First-principles data

ZnHfN2(11-20) surface in R-3m, No. 166, 9.9 Å thick film; vdW-DF3-opt1; electron affinity (EA): 3.02 eV
RbEuS2(11-20) surface in R-3m, No. 166, 4.1 Å thick film; hybrid DFT (HSE06); electron affinity (EA): 3.91 eV
InSbSSe2, V_Se× defect (next to 3 Sb) in a sheet, 35-site supercell; DFT (LDA) (remark: doubtful); electron affinity (EA): 4.69 eV
Ba2CoN2(001) surface in I4/mmm, No. 139, 6.3 Å thick film; hybrid DFT (HSE06) (remark: doubtful); electron affinity (EA): 1.03 eV
In2AlAs3 in C2221, (110) surface, 16.9 Å film; rMS-RPBEl; electron affinity (EA): 3.60 eV
InGa2Te2Se in Cm, No. 8, two-dimensional (2D) nanosheet, 1 monolayer; TASK; electron affinity (EA): 3.09 eV
InAl3As2Sb2(11-20) surface in R3m, No. 160, 8.5 Å thick film; hybrid DFT (HSE06); electron affinity (EA): 3.90 eV
MgCd2Hg2Te5 in Imm2, (100) surface, 9.2 Å film; DFT (LDA); electron affinity (EA): 4.38 eV